ordered Cs2GeCl2I0.5Br1.5 (space group Amm2, orthorhombic) by GGA-PBEsol (remark: doubtful) → extinction coefficient k at 193 nm 0.818
Bi3GaS3Te3 (space group Pm, monoclinic), (001) plane strained biaxially by +2.4% by HSE → calculated direct band gap 1.167 eV, median of the optical transition energies 3.463 eV
KLi2LaI6 (space group R3, rhombohedral) by PBEsol+D3(BJ) → calculated bandgap 3.09 eV
CaP2S4 (space group I4/m, tetragonal) by PET-MAD-S 1.6 (machine-learned potential) (remark: without LO-TO splitting) → ω_max(Γ) 429 cm-1